Computed values

According to r2SCAN meta-GGA, CsKU2O7 in P4/mmm has an absolute value of eQV_zz/h at the potassium nucleus of 0.806 MHz, a highest K NQR frequency of 0.403 MHz, a V$_{zz}$(U) of 30.8 ×10²¹ V/m² and a U-site field-gradient asymmetry parameter of 0.00.

According to r2SCAN+rVV10, KCuAu2S2 in C2/m has an absolute value of eQV_zz/h at the copper nucleus of 37.1 MHz, a highest Cu NQR frequency of 18.7 MHz, a V$_{zz}$(S) of -6.43 ×10²¹ V/m², a S-site field-gradient asymmetry parameter of 0.24, an absolute value of eQV_zz/h at the sulfur nucleus of 10.8 MHz and a highest S NQR frequency of 5.45 MHz.

According to r2SCAN+U, CsAlVO(PO$_4$)$_2$·H$_2$O in P2$_1$/c, No. 14 has an absolute value of eQV_zz/h at the aluminum nucleus of 2.17 MHz, a highest Al NQR frequency of 0.619 MHz, a V$_{zz}$(V) of 6.47 ×10²¹ V/m², a V-site field-gradient asymmetry parameter of 0.10, an absolute value of eQV_zz/h at the vanadium nucleus of 8.14 MHz and a highest V NQR frequency of 1.74 MHz.

At the r2SCAN+rVV10 level, C$_{19}$H$_{15}$BiO$_4$S in P$\bar{1}$, No. 2 shows an absolute value of eQV_zz/h at the sulfur nucleus of 4.41 MHz and a highest S NQR frequency of 2.42 MHz.

At the r2SCAN+U+rVV10 level, Mn$_2$VBr$_6$ in C2/m, No. 12 shows an absolute value of eQV_zz/h at the vanadium nucleus of 0.380 MHz and a highest V NQR frequency of 0.081 MHz.

According to r2SCAN+rVV10, CsLiYI$_5$ in C2/c, No. 15 has an absolute value of eQV_zz/h at the lithium nucleus of 0.027 MHz, a highest Li NQR frequency of 0.014 MHz, a V$_{zz}$(Y) of 1.71 ×10²¹ V/m² and an Y-site field-gradient asymmetry parameter of 0.80.

According to r2SCAN+rVV10, LaBiCl6 in C2/m has an absolute value of eQV_zz/h at the bismuth nucleus of 98.8 MHz and a highest Bi NQR frequency of 15.8 MHz.

According to r2SCAN+rVV10, KGdNb6Cl18 in R3 has an absolute value of eQV_zz/h at the gadolinium nucleus of 29.9 MHz and a highest Gd NQR frequency of 14.9 MHz.

At the r2SCAN+rVV10 level, RbHg$_2$InBr$_8$ in P$\bar{1}$, No. 2 shows an absolute value of eQV_zz/h at the indium nucleus of 176 MHz and a highest In NQR frequency of 29.3 MHz.

According to r2SCAN meta-GGA, Sc$_2$HfRh$_3$Si$_3$ in Amm2, No. 38 has an absolute value of eQV_zz/h at the hafnium nucleus of 222 MHz and a highest Hf NQR frequency of 47.5 MHz.

According to r2SCAN meta-GGA, Zr$_3$RuO in Cmcm, No. 63 has an absolute value of eQV_zz/h at the oxygen nucleus of 0.717 MHz and a highest O NQR frequency of 0.215 MHz.

According to r2SCAN meta-GGA, La$_2$Pd$_3$Al$_4$Ge in P$\bar{4}$m2, No. 115 has an absolute value of eQV_zz/h at the germanium nucleus of 52.6 MHz and a highest Ge NQR frequency of 8.76 MHz.

At the r2SCAN meta-GGA level, LaCoP in I4$_1$md, No. 109 shows an absolute value of eQV_zz/h at the cobalt nucleus of 63.2 MHz, a highest Co NQR frequency of 12.9 MHz, a V$_{zz}$(P) of -0.87 ×10²¹ V/m² and a P-site field-gradient asymmetry parameter of 0.15.

At the r2SCAN meta-GGA level, KSc(SO$_4$)$_2$ in P$\bar{3}$m1, No. 164 shows an absolute value of eQV_zz/h at the scandium nucleus of 0.187 MHz, a highest Sc NQR frequency of 0.040 MHz, a V$_{zz}$(S) of -3.64 ×10²¹ V/m², a S-site field-gradient asymmetry parameter of 0.00, an absolute value of eQV_zz/h at the sulfur nucleus of 6.11 MHz and a highest S NQR frequency of 3.05 MHz.

According to r2SCAN+rVV10, NaNbOBr4 in C2 has an absolute value of eQV_zz/h at the niobium nucleus of 145 MHz, a highest Nb NQR frequency of 24.1 MHz, a V$_{zz}$(O) of -2.07 ×10²¹ V/m², an O-site field-gradient asymmetry parameter of 0.21, an absolute value of eQV_zz/h at the oxygen nucleus of 1.28 MHz and a highest O NQR frequency of 0.381 MHz.

At the r2SCAN meta-GGA level, CaAgZn$_2$Ga$_2$ in P$\bar{3}$m1, No. 164 shows an absolute value of eQV_zz/h at the gallium nucleus of 20.6 MHz and a highest Ga NQR frequency of 10.3 MHz.

According to r2SCAN meta-GGA, BaSr$_2$Mg in I4/mmm, No. 139 has an absolute value of eQV_zz/h at the magnesium nucleus of 1.23 MHz and a highest Mg NQR frequency of 0.369 MHz.

At the r2SCAN meta-GGA level, defect spinel Zn$_2$Ti$_3$O$_8$ shows an absolute value of eQV_zz/h at the titanium nucleus of 24.9 MHz and a highest Ti NQR frequency of 5.32 MHz.

At the r2SCAN meta-GGA level, Ti2Ir5ZnB2 in P4/mbm shows an absolute value of eQV_zz/h at the zinc nucleus of 4.40 MHz, a highest Zn NQR frequency of 1.32 MHz, a V$_{zz}$(B) of 0.40 ×10²¹ V/m², a B-site field-gradient asymmetry parameter of 0.80, an absolute value of eQV_zz/h at the boron nucleus of 0.396 MHz and a highest B NQR frequency of 0.218 MHz.

According to r2SCAN meta-GGA, La$_6$RuPdPt$_2$ in R3, No. 146 has an absolute value of eQV_zz/h at the palladium nucleus of 101 MHz and a highest Pd NQR frequency of 30.2 MHz.

According to r2SCAN meta-GGA, TiNbP in Pnma, No. 62 has an absolute value of eQV_zz/h at the niobium nucleus of 28.6 MHz, a highest Nb NQR frequency of 4.73 MHz, a V$_{zz}$(P) of 3.06 ×10²¹ V/m² and a P-site field-gradient asymmetry parameter of 0.41.

At the r2SCAN+rVV10 level, Rb$_2$BaCdBr$_6$ in P2$_1$/c, No. 14 shows an absolute value of eQV_zz/h at the barium nucleus of 8.65 MHz, a highest Ba NQR frequency of 4.38 MHz, a V$_{zz}$(Cd) of 1.42 ×10²¹ V/m² and a Cd-site field-gradient asymmetry parameter of 0.37.

According to r2SCAN+U+rVV10, Mo$_2$OF$_8$ in C2/m, No. 12 has an absolute value of eQV_zz/h at the oxygen nucleus of 1.63 MHz and a highest O NQR frequency of 0.443 MHz.

According to r2SCAN+rVV10, RbUTaS$_6$ in P312, No. 149 has an absolute value of eQV_zz/h at the sulfur nucleus of 4.40 MHz and a highest S NQR frequency of 2.31 MHz.

At the r2SCAN meta-GGA level, Ca$_2$Zn$_3$Ga$_4$Al in P$\bar{4}$m2, No. 115 shows an absolute value of eQV_zz/h at the aluminum nucleus of 4.67 MHz and a highest Al NQR frequency of 1.40 MHz.

According to r2SCAN meta-GGA, CrPt$_9$Zn$_2$ in P4/mmm, No. 123 has an absolute value of eQV_zz/h at the zinc nucleus of 0.364 MHz and a highest Zn NQR frequency of 0.103 MHz.

At the r2SCAN meta-GGA level, Ca$_2$AlSbO$_6$ in P2$_1$/c, No. 14 shows an absolute value of eQV_zz/h at the aluminum nucleus of 0.463 MHz, a highest Al NQR frequency of 0.133 MHz, a V$_{zz}$(Sb) of 1.01 ×10²¹ V/m², a Sb-site field-gradient asymmetry parameter of 0.99, an absolute value of eQV_zz/h at the antimony nucleus of 13.2 MHz and a highest Sb NQR frequency of 3.50 MHz.

At the r2SCAN meta-GGA level, SrRhCuAs$_2$ in I$\bar{4}$m2, No. 119 shows an absolute value of eQV_zz/h at the arsenic nucleus of 70.6 MHz and a highest As NQR frequency of 35.9 MHz.

According to r2SCAN+rVV10, RbZrCl$_5$ in C2/c, No. 15 has an absolute value of eQV_zz/h at the zirconium nucleus of 72.6 MHz and a highest Zr NQR frequency of 21.5 MHz.

At the r2SCAN+U level, RbNaUCl$_6$ in P$\bar{3}$1c, No. 163 shows an absolute value of eQV_zz/h at the sodium nucleus of 0.214 MHz, a highest Na NQR frequency of 0.107 MHz, a V$_{zz}$(Cl) of 3.84 ×10²¹ V/m², a Cl-site field-gradient asymmetry parameter of 0.44, an absolute value of eQV_zz/h at the chlorine nucleus of 7.60 MHz and a highest Cl NQR frequency of 3.92 MHz.

According to r2SCAN meta-GGA, MnCoB$_2$ in Amm2, No. 38 has an absolute value of eQV_zz/h at the cobalt nucleus of 62.3 MHz and a highest Co NQR frequency of 13.2 MHz.

At the r2SCAN meta-GGA level, LaPd$_4$Pt$_2$ in I4/mmm, No. 139 shows an absolute value of eQV_zz/h at the palladium nucleus of 154 MHz and a highest Pd NQR frequency of 43.9 MHz.